At the r²SCAN+rVV10 level, the band of the N-H stretch of NH bonded to Al and N (one mode per cell) at the reacting site after the step N2H4(g) → N2H3* + H* (at two bonded surface atoms (bare Al and bare N)) on clean AlN(10-10) (1.2 nm² per periodic cell) (remark: the product may have lower forms) shows a mean length of the stretching bonds of 1.014 Å and a Cartesian force constant between the bond's two atoms (along the bond) of 41.2 eV/Å².
At the rev-vdW-DF2//r²SCAN+rVV10 level, the etch step *ReO + *O → ReO2(g) (the Re is an adatom, and takes O from the terrace) on Re(0001) with 8.6×10¹⁴ O/cm² on its terrace (1.05 nm² slab cell) (remark: not checked against measurements; a structure isn't fully relaxed) shows a reverse barrier (from the adsorbed products) of 0.47 eV.